Simulation summary

Calculations on 3C-SiC (F-43m) with Be on 6.25% of the Si sites (3.0×10²¹ cm⁻³) (periodic array of neutral dopants, at the undoped r2SCAN lattice, a competing form, site symmetry 3m) with DFT (r2SCAN) (remark: not checked against measurements) yield a total energy relative to the favored structure with -43m site symmetry of 0.04 eV, an average Be nearest-neighbor distance of 1.938 Å, a d_min(Be–NN) of 1.836 Å, a longest bond distance from Be to its first coordination shell of 2.245 Å, an off-site displacement of the beryllium atom of 0.21 Å and a spin magnetic moment per dopant atom of 0.88 μB.